{"formula": "Au2 Ga4 Pd1", "sg": "C2/m, #12", "xc": "r2SCAN meta-GGA", "interband ε2 at 0.5 eV": 53, "interband ε2 at 0.75 eV": 59, "interband ε2 at 1 eV": 53, "interband ε2 at 1.25 eV": 39, "interband ε2 at 1.5 eV": 29, "interband ε2 at 2 eV": 23}
{"formula": "Al2 Hf1 La1 Ni4", "sg": "P-6m2, #187", "xc": "r2SCAN meta-GGA", "interband ε2 at 3 eV": 11, "interband ε2 at 5 eV": 8.0}
{"formula": "Co1 Cu1 F6 K2", "sg": "P4/mmm, #123", "xc": "r²SCAN+U", "interband ε2 at 3 eV": 0.29, "interband ε2 at 5 eV": 0.19}
{"formula": "B6 Ni20 Zn3", "sg": "Fm-3m, #225", "xc": "r2SCAN meta-GGA", "interband ε2 at 3 eV": 12, "interband ε2 at 5 eV": 6.7}
{"formula": "Ge2 Ir1 Rh1 Zr2", "sg": "Pmc21, #26", "xc": "r2SCAN meta-GGA", "interband ε2 at 3 eV": 16, "interband ε2 at 5 eV": 11}
{"formula": "P3 Sc1 Y2", "sg": "I4/mmm, #139", "xc": "r2SCAN meta-GGA", "interband ε2 at 0.5 eV": 1.2, "interband ε2 at 0.75 eV": 1.0, "interband ε2 at 1 eV": 6.6, "interband ε2 at 1.25 eV": 12, "interband ε2 at 1.5 eV": 13, "interband ε2 at 2 eV": 12}
{"formula": "Rh4 Sc2 Y1 Zn1", "sg": "R-3m, #166", "xc": "r2SCAN meta-GGA", "interband ε2 at 3 eV": 12, "interband ε2 at 5 eV": 13}
{"formula": "Ca3 Pd4 Si2", "sg": "C2/m, #12", "xc": "r2SCAN meta-GGA", "interband ε2 at 3 eV": 6.1, "interband ε2 at 5 eV": 5.2}
{"formula": "Ag4 Au3 Zn4", "sg": "Imm2, #44", "xc": "r2SCAN meta-GGA", "interband ε2 at 0.5 eV": 99, "interband ε2 at 0.75 eV": 51, "interband ε2 at 1 eV": 21, "interband ε2 at 1.25 eV": 16, "interband ε2 at 1.5 eV": 16, "interband ε2 at 2 eV": 12}
{"formula": "Sr2Pd2In", "sg": "Immm", "xc": "r2SCAN meta-GGA", "interband ε2 at 0.5 eV": 63, "interband ε2 at 0.75 eV": 40, "interband ε2 at 1 eV": 25, "interband ε2 at 1.25 eV": 19, "interband ε2 at 1.5 eV": 14, "interband ε2 at 2 eV": 8.8}
{"formula": "Nb2 Ta5 Ti1", "sg": "I4/mmm, #139", "xc": "r2SCAN meta-GGA", "interband ε2 at 3 eV": 17, "interband ε2 at 5 eV": 18}
{"formula": "B2 Cr1 Nb2", "sg": "P4/mbm, #127", "xc": "r2SCAN meta-GGA", "interband ε2 at 3 eV": 20, "interband ε2 at 5 eV": 13}
{"formula": "Ag4 Lu1", "sg": "I4/m, #87", "xc": "r2SCAN meta-GGA", "interband ε2 at 3 eV": 10, "interband ε2 at 5 eV": 4.4}
{"formula": "Ca1 Ga3 Ir1", "sg": "I4mm, #107", "xc": "r2SCAN meta-GGA", "interband ε2 at 3 eV": 6.9, "interband ε2 at 5 eV": 6.3}
{"formula": "Bi1 Ga1 Sn1 Sr2", "sg": "Pmmn, #59", "xc": "r²SCAN+rVV10", "interband ε2 at 3 eV": 13, "interband ε2 at 5 eV": 7.7}
{"formula": "Au1 Ba1 Ge2 Si1 Sr1", "sg": "Fmmm, #69", "xc": "r2SCAN meta-GGA", "interband ε2 at 0.5 eV": 18, "interband ε2 at 0.75 eV": 39, "interband ε2 at 1 eV": 21, "interband ε2 at 1.25 eV": 15, "interband ε2 at 1.5 eV": 11, "interband ε2 at 2 eV": 18}